Simulation summary

According to r2SCAN, a neutral Zr vacancy in CrTi2ZrN4 [P4/mmm] (32-atom cell) has an average outward displacement of the defect's nearest neighbors of -0.010 Å and a maximum host-atom displacement of 0.142 Å.
At the r2SCAN level, a neutral In vacancy (site 1 of 2) in CaIn2SnO6 [R3] (30-atom cell) (remark: doubtful: the cell, or its vacuum, may be too small for this result) shows an average outward displacement of the defect's nearest neighbors of 0.145 Å and a maximum host-atom displacement of 0.312 Å.